Simulation summary

crystal  symmetry  case  method  remark  result
(Mg, Zr)-codoped w-AlN with Mg on 8.33% and Zr on 8.33% of cation sites  -  (0001) film, -1% epitaxial strain, one Al40Mg4Zr4N48 SQS supercell  r2SCAN+rVV10  -  effective coordination of Al atoms 4.0; mean bond length of aluminum atoms 1.888 Å; effective coordination of Mg atoms 4.0; mean bond length of magnesium atoms 2.043 Å; effective coordination of Zr atoms 4.0; mean bond length of zirconium atoms 2.048 Å
cubic In2O3  -  magnesium at an interstitial site, q = +2, n_def = 1 × 10²⁰ cm⁻³, no scattering by free carriers  PBEsol (partly with r2SCAN force constants) + T-matrix and Boltzmann transport  the same calculation in r2SCAN missed its lab check on dopants that give free carriers; the defect's scattering is probably a little low  mean inverse phonon lifetime at 0.5 THz from defect-induced force-constant changes alone 0.025 ns⁻¹; mean inverse phonon lifetime at 1 THz from defect-induced force-constant changes alone 0.52 ns⁻¹; mean inverse phonon lifetime at 1.5 THz from defect-induced force-constant changes alone 3.8 ns⁻¹; mean inverse phonon lifetime at 2 THz from defect-induced force-constant changes alone 18 ns⁻¹; mean inverse phonon lifetime at 3 THz from defect-induced force-constant changes alone 100 ns⁻¹; mean inverse phonon lifetime at 4 THz from defect-induced force-constant changes alone 110 ns⁻¹
amorphous InGaZnO_x (In/Ga/Zn molar ratio 2/2/1)  -  O atom (bonded to 2 In and 1 Ga; to 2 In and 2 Ga without the defect; 2.91 Å from the defect) at interstitial H (charge -1; as a hydroxyl; nearest metals In at 2.6 Å, Ga at 2.7 Å, In at 2.8 Å, In at 2.9 Å and In at 2.9 Å)  LAK on r2SCAN geometries  such values missed their lab check; a learned potential made the glass; the structure isn't a minimum in HSE06; metals trap two of the electrons, and in HSE06 such forms are almost never as stable as charge +1; includes a lasting rearrangement of the glass; the sign means little, as η is near 1  ¹⁷O quadrupolar coupling constant C_Q 4.81 MHz
dissociative electron ionisation of an isolated SnH2I2 molecule giving neutral SnH2I, I⁺ and 2 outgoing electrons  -  -  CCSD(T)//ωB97X-D3(BJ)  not checked against measurements  thermochemical onset at 0 K 12.87 eV
NH2/NH-terminated β-Si3N4(0001) (6.0 NH2/nm², 6.0 NH/nm²)  -  etch step (*N)2(*NH)Si(OCH3) + HF(g) + H2O(g) → (*N)2SiF(OCH3)···*NH2 + H2O(g) (HF adding across the Si-N back bond (to *NH), with H2O as the proton's relay), simulation box with 1.50 nm² in-plane area  r2SCAN+rVV10  not checked against measurements  energy of co-adsorption of both molecules prior to reaction (exothermic negative) -1.34 eV; ΣE(isolated products) − ΣE(isolated reactants) 0.20 eV; energy of reaction from infinitely separated reactants to surface-bound products prior to desorption -0.35 eV; desorption energy E_des of the volatile product 0.55 eV
zinc-blende InAs  F-43m  C on As's site  DD-RSH-CAM  this method missed its lab check  upper limit of the stable charge-state range 0.00 e; lowest charge state that is stable -1 e
amorphous InGaZnO_x (In/Ga/Zn molar ratio 4/1/1)  -  Zn atom (bonded to 4 O; to 5 O without the defect; 2.59 Å from the defect) at an O vacancy (charge +2; the missing O was bonded to 3 In and 1 Zn; nearest metals In at 2.4 Å, In at 2.6 Å, Zn at 2.6 Å, In at 2.7 Å and In at 3.3 Å)  DFT-r2SCAN  such values missed their lab check; a learned potential made the glass  C_Q(⁶⁷Zn) 38.3 MHz; asymmetry ηQ of the quadrupole coupling tensor 0.52
a C dangling bond (backed by three Si) near the interface of SiO2 on the polar faces of 4H-SiC  -  0.8 Å into the 4H-SiC from interface 2, the C face, (000-1), of 4H-SiC against SiO2, total charge 0, reaction: C• + H2O → C-OH + H  HSE06 + transition-state theory with a kT/h prefactor  one path at one site in one model; the released atom ends up bonded, not free; an end point may not be fully relaxed; not checked against measurements  log10 kr (s⁻¹, ZPE-corrected, T = 125 °C) 4.4; log10 kr (s⁻¹, ZPE-corrected, T = 400 °C) 8.1
(111) HfSi surface  Pnma  outer planes as cut: Si/Hf/Si/Hf at depths of 0.0/0.7/0.8/1.1 Å, axes: 6.9 × 3.8 × 5.2 Å  RPBE//rev-vdW-DF2  not checked against measurements  work function 4.1 eV
gaseous Ge(GeH3)Cl3  -  name: trichloro(germyl)germane  ωB97M-V without VV10//ωB97X-D3(BJ)  -  electric dipole moment 3.01 D
amorphous InGaZnO_x (In/Ga/Zn molar ratio 1/2/1)  -  In atom (bonded to 5 O at 2.06 to 2.37 Å), undefected host, quenched structure no. 2  DFT-r2SCAN  such values missed their lab check, which had only other elements; a learned potential made the glass  ¹¹⁵In quadrupole coupling C_Q (eQV_zz/h) -246 MHz; asymmetry ηQ of the quadrupole coupling tensor 0.26
Ta4N5  I4/m  dissolved Co, rich limits set by the pure elements or spontaneous vacancies, ignoring other compounds  RPBE on r2SCAN geometries  not checked against measurements; this route is in doubt  activation energy for interstitial diffusion at equilibrium under Ta-rich conditions, referenced to the most stable site 5.26 eV; activation energy for interstitial diffusion at equilibrium under N-rich conditions, referenced to the most stable site 5.33 eV
bare TiN(100)  -  reaction MoCl5 → MoCl4* + Cl* (dissociative adsorption), 1.16 nm² cell  rev-vdW-DF2//r2SCAN+rVV10  not checked against measurements; its electronic state is in doubt  pre-reaction adsorption energy, negative when bound -5.70 eV
isolated Ti⁰–In⁰ atom pair  -  lowest-lying state found, measured from the free-atom dissociation limit  scalar-relativistic PBE0  not checked against measurements  interaction energy at a separation of 0.25 Å 11015.2 eV; interaction energy at a separation of 0.3 Å 7161.4 eV; interaction energy at a separation of 0.35 Å 4821.2 eV; interaction energy at a separation of 0.4 Å 3376.0 eV; interaction energy at a separation of 0.45 Å 2440.3 eV; interaction energy at a separation of 0.5 Å 1815.1 eV
CuAu-ordered Ga0.5Al0.5As  -  sulfur substituting for arsenic, ordered alloy  DFT-r2SCAN  -  Bader charge on S for defect charge state q = +1 -1.35 e
polar orthorhombic (Pca21) HfO2 with Lu on 6.25% of the cation sites and Nb on 6.25% of the cation sites  -  stress-free, one quasi-random Hf28Lu2Nb2O64 cell  DFT-HSE06  not checked against measurements  Hill average of the bulk modulus, KH 211 GPa; shear modulus G (VRH) 114 GPa
a 3-layer stack of WS2 in AbA CaC AcA stacking  -  sites lettered from the bottom, anions in capitals  rev-vdW-DF2  not checked against measurements  vacuum-aligned VBM (upper-side vacuum) -5.421 eV; E_CBM − E_vac (top side) -4.223 eV
rearranged model of OH-containing a-Al2O3 with HCl adsorbed at an areal density of 5.4 nm⁻²  -  periodic surface cell, 1.11 nm² in area  r2SCAN+rVV10  a rebuilt layer, which a real surface needn't reach; from a provisional projection; one patch of a glass that a learned potential made  mean ICOHP in the starting surface of the aluminum–oxygen back bonds that remain intact, surface Al subsequently bonded to 1 added Cl -6.04 eV; average Al-O back-bond ICOHP after surface modification (unbroken bonds, surface Al with 1 added Cl) -5.70 eV
bare (110)-oriented tungsten surface  -  C atom (bonded to H and 2 C, and to W of the surface; C-C 1.44 to 1.46 Å, C-surface W 2.51 Å) of intact adsorbed pyridine, adsorbate coverage of 0.88 per nm²  r2SCAN on r2SCAN+rVV10 geometries  -  ground-state QTAIM charge of C -0.26 e; q_Bader(C) with the core hole (hole charge included) -1.24 e; extra electrons in the adsorbate's Bader volumes with the core hole relative to the ground state (overestimate of charge transfer) 0.84
gas-phase dissociative electron attachment e⁻ + PH2(SMe) → PH(SMe) + H⁻  -  -  CCSD(T)//ωB97X-D3(BJ)  not checked against measurements  thermochemical onset at 0 K 2.41 eV
quartz (SiO2)  P3_221  phosphorus substituting for silicon adjacent to an oxygen-site vacancy, lowest-energy configuration for each charge state  DFT-r2SCAN  its two charges lie on unlike sites or axes; not checked against measurements  (+1/0) level relative to the valence band maximum 4.57 eV; d(ET − EV)/dp, +1/0 level 83 meV/GPa; pressure coefficient of EC − ε(+1/0) 11 meV/GPa
amorphous Zr2Al2O7  -  reaction Al-O + H2O → Al-OH + H-O of one molecule with one Al-O bond, at one 1.75 Å bond picked for a low transition state, with the attacked Al bonded to 4 O, and the leaving O to 2 Al and 1 Zr at angles of 108° and 112° to the bond  rev-vdW-DF2 on r2SCAN+rVV10 geometries  the same calculation in r2SCAN+rVV10 missed its lab check on reaction energies; a learned potential made the glass; other bonds change too; the search is unsure in glasses with a metal; the molecule falls apart with no barrier; the attacked bond doesn't fully break  reaction energy relative to the gas-phase molecule and the pristine glass (negative = exothermic) -0.18 eV
H/Si(100)-(2×1) (1 H per dimer atom) + HCl (5.1 nm⁻²)  -  recoil ejection of SiCl3 from the surface, 4.402 eV center-of-mass recoil of SiCl3 along the outward normal, with its Si atom 1.07 Å below the highest atom and 1 Si-Si bond to the substrate, cell area 1.18 nm², T = 0 K, one trajectory  r2SCAN molecular dynamics  -  max atomic displacement (slab atoms, at the time of SiCl3 escape) 0.86 Å
zinc blende GaN with Mg on 4.17% of the cation sites and Ti on 4.17% of the cation sites  -  stress-free, one quasi-random Ga44Mg2Ti2N48 cell  r2SCAN+rVV10  not checked against measurements  total energy difference with respect to the wurtzite phase 25.0 meV per formula unit